Simulation summary

Sn6Ge5Si5 (P3m1) by GFN1-xTB (tight binding) => compression modulus 62 GPa
Ti-V-Mo compound TiV2Mo (#71) by MACE-MPA-0 (machine-learned potential) => compression modulus 164 GPa
calcium silver bismuth sulfide (Ca2AgBiS4) (#10), at the lattice parameters of Ca2AgBiSe4 by PBEsol => compression modulus 37 GPa
vanadium aluminum oxide (VAlO3) (#194) by MACE-MPA-0 (machine-learned potential) => compression modulus 183 GPa